Compound  Case  Theory  Remark  Mixing enthalpy ΔH_mix with respect to BiSb3Te6 and BiSb3Se6 in the same 2D structure [meV per atom]
BiSb3Te2Se4  2D slab  PET-OMAD-S (machine-learned potential)  -  15.71
BiSb3Te3Se3  2D slab  HSE06  doubtful: it includes the strain energy of another functional's geometry  12.39